Within HSE06+D3(BJ), a sheet of TaMoSe4 (space group Pm) (1 layer) is found to have a WF of 5.66 eV. Within PET-OMat-S (machine-learned potential), trigonal Ni6Sc2Si (space group No. 164) is found to have an average volume per atom of 13.1 Å^3/atom. Within r2SCAN-L, Sr replacing Rh in hexagonal Rh3W (space group No. 194) (dopant: Sr, 5.56%) is found to have a N(E) within ~0.4 eV of EF of 0.785 states/eV per atom. Within MACE-MPA-0 (machine-learned potential), Sn replacing As (site 1 of 3) in orthorhombic As4AuBa2Cu3 (space group No. 21) (substituted fraction x = 1/12) is found to have a substitutional energy of 0.39 eV. A neutral interstitial H atom in rhombohedral ordered PbSnSe0.5Te1.5 (space group No. 166) (32-atom simulation cell, with respect to the elemental phases) was studied in WC (remark: doubtful: it includes the strain energy of another functional's geometry), where its formation energy E_f equals 1.28 eV. Mo replacing Nb in trigonal niobium monosulfide (NbS) (space group No. 164) (substituted fraction x = 1/18) was studied in r²SCAN, where its lattice constant a equals 3.294 angstrom, its lattice constant c equals 6.617 angstrom, its average bond length at the dopant site (6 nearest neighbors) equals 2.508 angstrom and its relative change in volume per atom equals -0.414 %. Within HSE06, Al replacing Si in tetragonal LaRhScSi2 (space group No. 119) (substituted fraction x = 1/10) is found to have a N(E) within ~0.4 eV of EF of 0.317 states/eV per atom. Within r2SCAN+D3(BJ), Sb replacing Te (site 4 of 4) in orthorhombic HfSnTe4 (space group No. 36) (substituted fraction x = 1/24) is found to have a computed widest DOS gap near the Fermi level EF of 0.272 eV and a computed E_LUMO − E_HOMO of 0.000 eV. Within optB88-vdW, neutral antisite Mo on the Re sublattice (next to 6 S) in monoclinic MoReS3Se (space group No. 8) (calculated in a cell of 24 atoms) (remark: doubtful: the average over energy may be far from the value at the Fermi level itself, and can even change the other way) is found to have a N(E) within ~0.4 eV of EF of 0.445 states/eV per atom. Within optB88-vdW, Fe replacing Mn in cubic Ba2CaMnO6 (space group No. 225) (substituted fraction x = 1/4) is found to have a N(E) within ~0.4 eV of EF of 0.622 states/eV per atom, a spin polarization around the Fermi energy of 38.16 %, a net spin magnetization integrated over the cell of 5.58 μB and a largest local spin magnetic moment μ_spin of 2.271 μB. Within r2SCAN+rVV10, Si substituting for B (next to 1 As and 3 P) in B7P2As3Sb2 (space group R3m) (1 in 28) is found to have a substitutional energy of 1.23 eV. H substituting for O in RuO2 (space group P42/mnm) (1 in 16) was studied in PBEsol, where its N(E) within ~0.4 eV of EF equals 0.674 states/eV per atom.